MgCdHg2Te4 (Pm) by r2SCAN meta-GGA → wavenumber of the lowest-lying optical phonon at the Brillouin zone centre (negative if imaginary) 18.61 cm⁻¹
FeCo2PdN (P4/mmm), [110]–[001] shear strain: +3.38% by HSE06 hybrid DFT → wavenumber of the lowest-lying optical phonon at the Brillouin zone centre (negative if imaginary) 151.7 cm⁻¹
Au3NbSe2Te2 (Cmm2) by r2SCAN meta-GGA → wavenumber of the lowest-lying optical phonon at the Brillouin zone centre (negative if imaginary) 31.61 cm⁻¹, average high-frequency dielectric constant 8.758, polarization-averaged long-wavelength refractive index 2.959
Hf3PbC (Cmcm) by MACE-MPA-0 (machine-learned potential) → wavenumber of the lowest-lying optical phonon at the Brillouin zone centre (negative if imaginary) 62.52 cm⁻¹
Y3Au2Ga (P4/mmm), uniaxial ε_[100] = +1.5%, ε⊥ = 0 by MACE-MPA-0 (machine-learned potential) → wavenumber of the lowest-lying optical phonon at the Brillouin zone centre (negative if imaginary) 38.77 cm⁻¹
BeMg3Se4 (I-42m), lattice fixed to that of BeMg3S4 by DFT (PBEsol) → wavenumber of the lowest-lying optical phonon at the Brillouin zone centre (negative if imaginary) 43.55 cm⁻¹, average high-frequency dielectric constant 5.251, polarization-averaged long-wavelength refractive index 2.292, optical anisotropy Δn (ne − no) -0.006
ZrTiNi (P4/nmm) by DFT (PBEsol) → wavenumber of the lowest-lying optical phonon at the Brillouin zone centre (negative if imaginary) 72.82 cm⁻¹
In2AlGaAs2Sb2 (Pm), +3% biaxial strain in the (001) plane by r2SCAN meta-GGA → wavenumber of the lowest-lying optical phonon at the Brillouin zone centre (negative if imaginary) 45.93 cm⁻¹
Cs2AuCdI (P4/nmm) by r2SCAN meta-GGA → wavenumber of the lowest-lying optical phonon at the Brillouin zone centre (negative if imaginary) 10.06 cm⁻¹
LaRh2Si2N (I4/mmm), ε_biax = +4.5% in the (100) plane, all other strains zero by PET-OMAD-S (machine-learned potential) → wavenumber of the lowest-lying optical phonon at the Brillouin zone centre (negative if imaginary) 49.40 cm⁻¹
Ti3Ta2NbFe3Ru3 (Cmm2) by PET-OMat-S (machine-learned potential) → wavenumber of the lowest-lying optical phonon at the Brillouin zone centre (negative if imaginary) 107.5 cm⁻¹
IrRhIn2 (P4/mmm) by DFT (PBEsol) → wavenumber of the lowest-lying optical phonon at the Brillouin zone centre (negative if imaginary) 64.41 cm⁻¹
LaYBi2 (R-3m), (10-10) biaxial strain, ε = +1% by HSE12 → wavenumber of the lowest-lying optical phonon at the Brillouin zone centre (negative if imaginary) 82.20 cm⁻¹
KTaF6 (Fm-3m) by DFT-LDA → wavenumber of the lowest-lying optical phonon at the Brillouin zone centre (negative if imaginary) -28.64 cm⁻¹
RhPtZnCd (Pmmm) by HSE06 hybrid DFT → wavenumber of the lowest-lying optical phonon at the Brillouin zone centre (negative if imaginary) 65.35 cm⁻¹
ordered Sn2.5Ge0.5C2 (I-4) by r2SCAN meta-GGA → wavenumber of the lowest-lying optical phonon at the Brillouin zone centre (negative if imaginary) 105.3 cm⁻¹, directionally averaged lattice thermal conductivity κL at 300 K 44.68 W/m·K, basal-plane (⊥ c) lattice thermal conductivity at T = 300 K 45.58 W/m·K, c-axis lattice thermal conductivity at 300 K 42.88 W/m·K, average κL at 300 K (isotopically pure) 52.72 W/m·K
LuTlS2 (R-3m) by DFT (PBEsol) → wavenumber of the lowest-lying optical phonon at the Brillouin zone centre (negative if imaginary) 43.34 cm⁻¹, directionally averaged lattice thermal conductivity κL at 300 K 1.835 W/m·K, basal-plane (⊥ c) lattice thermal conductivity at T = 300 K 2.084 W/m·K, c-axis lattice thermal conductivity at 300 K 1.337 W/m·K, average κL at 300 K (isotopically pure) 1.840 W/m·K
Ta2NbAsP2 (Amm2), -1% uniaxial strain along [001] by r2SCAN meta-GGA → wavenumber of the lowest-lying optical phonon at the Brillouin zone centre (negative if imaginary) 134.7 cm⁻¹
TiIrGe (P-6m2), uniaxial ε_[0001] = +1.5%, ε⊥ = 0 by r2SCAN meta-GGA → wavenumber of the lowest-lying optical phonon at the Brillouin zone centre (negative if imaginary) 109.6 cm⁻¹
Pd3Al2 (I4/mmm) by HSE06 hybrid DFT → wavenumber of the lowest-lying optical phonon at the Brillouin zone centre (negative if imaginary) 93.66 cm⁻¹
Ba2Au (Fm-3m) by HSE06 hybrid DFT → wavenumber of the lowest-lying optical phonon at the Brillouin zone centre (negative if imaginary) 67.28 cm⁻¹
Ba2CuO3 (Immm), (001) biaxial strain, ε = -1.5% by r2SCAN meta-GGA → wavenumber of the lowest-lying optical phonon at the Brillouin zone centre (negative if imaginary) 89.59 cm⁻¹
Z-phase TaCrN (P4/nmm), (001) biaxial strain, ε = -0.75% by MACE-MPA-0 (machine-learned potential) → wavenumber of the lowest-lying optical phonon at the Brillouin zone centre (negative if imaginary) 78.24 cm⁻¹
SnSb2S2Te2 (R3m) by rVV10 → wavenumber of the lowest-lying optical phonon at the Brillouin zone centre (negative if imaginary) 22.63 cm⁻¹
Cu2HgTiSSe3 (Cm), [001]–[010] shear strain: +4.5% by DFT (PBEsol) → wavenumber of the lowest-lying optical phonon at the Brillouin zone centre (negative if imaginary) 33.30 cm⁻¹
CsBrF (I4/mmm) by DFT (PBEsol) → wavenumber of the lowest-lying optical phonon at the Brillouin zone centre (negative if imaginary) 34.27 cm⁻¹
Ti2GaN (R-3m), [1-100]–[0001] shear strain: +2.25% by HSE06 hybrid DFT → wavenumber of the lowest-lying optical phonon at the Brillouin zone centre (negative if imaginary) 125.7 cm⁻¹
SrPb2O2Cl2 (C2/m) by r2SCAN+rVV10 → wavenumber of the lowest-lying optical phonon at the Brillouin zone centre (negative if imaginary) 52.63 cm⁻¹
SrRuO4F (C2/m), on the lattice of CaRuO4F by SevenNet-l3i5 (machine-learned potential) → wavenumber of the lowest-lying optical phonon at the Brillouin zone centre (negative if imaginary) -63.66 cm⁻¹
Ba2InO3F (P4/nmm), (001) biaxial strain, ε = -1% by r2SCAN meta-GGA → wavenumber of the lowest-lying optical phonon at the Brillouin zone centre (negative if imaginary) 41.56 cm⁻¹, average high-frequency dielectric constant 3.596, polarization-averaged long-wavelength refractive index 1.896, optical anisotropy Δn (ne − no) -0.044
HfPt2Se6 (R-3), on the lattice of HfPt2S6 by r2SCAN+D3(BJ) → wavenumber of the lowest-lying optical phonon at the Brillouin zone centre (negative if imaginary) -56.82 cm⁻¹
Cs2RbBr3 (P-3m1) by r2SCAN meta-GGA → wavenumber of the lowest-lying optical phonon at the Brillouin zone centre (negative if imaginary) 39.32 cm⁻¹